First-principles data

Calculations on the Er$_{\mathrm{Ta}}$ defect in Ta$_{3}$N$_{5}$ (space group Cmcm) (on the 4c site with 6 N neighbours at a mean 2.08 Å) with HSE (remark: this charge state isn't settled) yield an Er–N nearest-neighbour bond length for charge +4 of 2.22 Å, an Er displacement from the ideal lattice site, charge state +4 of 2.37 Å, an Er–N nearest-neighbour bond length for charge +3 of 2.18 Å, an Er displacement from the ideal lattice site, charge state +3 of 0.19 Å, an Er–N nearest-neighbour bond length for charge +2 of 2.27 Å and an Er displacement from the ideal lattice site, charge state +2 of 0.25 Å.